DFT results

compound, case, method, remark, Si segregation energy relative to the slab centre (negative if favourable) [eV per Si]
polar o-phase (Pca21) HfO₂ (001) film with 6 layers of metal ions and vacuum on both sides, "polar axis c, 1×2 cell, with 2 × (OH⁻ added on the positive face and H⁺ added on the negative face), doped with 1 Si for Hf per 52 Å² cell, dopants in the outermost cation layer at the polarization's negative face", one-shot HSE06 on r2SCAN+rVV10 orbitals and geometries, the same calculation in r2SCAN+rVV10 missed its lab check; includes a lasting rearrangement of the host, -2.426
a free-standing (101) film of 6 cation layers cut from tetragonal (P42/nmc) ZrO2, "indexed on a 3.6 × 3.6 × 5.2 Å cell, bare, doped with 1 Si for Zr per 45 Å² cell, dopants in the outermost cation layer", PBEsol on r2SCAN+rVV10 geometries, the same calculation in r2SCAN+rVV10 missed its lab check, -0.087